With r2SCAN on r2SCAN+rVV10 geometries, we obtain for a surface O atom (bonded to W of the adsorbate; accepting an H bond from O; 0.7 Å above the adsorbate-free surface's top heavy atom) beside the adsorbed product of the step O-H* + WCl5 → O-WCl4* + HCl on (-111)-oriented monoclinic HfO2 after surface hydroxylation (2.3 × 10¹⁴ terminal and 2.3 × 10¹⁴ bridging OH groups/cm²) (coverage 0.76 per nm²) (remark: the product may have lower forms) a Q_Bader of O (ground state) of -0.88 e and a Bader charge of O with the core hole (hole charge included) of -0.58 e.